DFT results

| Formula | Space group | Method | Computed band gap [eV] |
|---|---|---|---|
| CsLiRe2O8 | P-3m1 | HSE | 5.8 |
| Al2W3O12 | Pbcn | HSE | 6.1 |
| NiPd5S | P4/mmm | HSE | 0.0 |
| Sr3Al2PuO9 | P-3m1 | HSE | 2.1 |
| K3NaNp2S6 | C2/m | HSE | 2.6 |
| KPH2Cl8 | P-1 | HSE | 3.3 |
| RbKGeSeS2 | C2/m | HSE | 3.0 |
| C18H14N4OS | P21 | HSE | 3.4 |
| CaTiF6 | R-3 | HSE | 7.2 |
| PbAu2S4 | I4_1/a | HSE | 0.7 |
| FeIrAs6 | C2/m | r²SCAN | 0.0 |
| Ag2O3 | Fdd2 | HSE | 1.8 |